Simulation summary

When an O atom (bonded to 2 Ga and 1 Zn; 2.44 Å from the defect) at an O vacancy holding one H (charge -1; as H on metal; the missing O was bonded to 2 In and 2 Zn; nearest metals In at 1.7 Å, Zn at 1.8 Å, In at 2.1 Å, Zn at 2.3 Å and Ga at 3.4 Å) in amorphous InGaZnO4 of low density (5.24 g/cm³) is calculated with DFT (r2SCAN) (remark: such values missed their lab check; a learned potential made the glass; it may ionize in a larger cell; metals trap two of the electrons, and in HSE06 such forms are almost never as stable as charge +1), the quadrupole coupling C_Q of ¹⁷O is 6.01 MHz and the field-gradient asymmetry η is 0.39.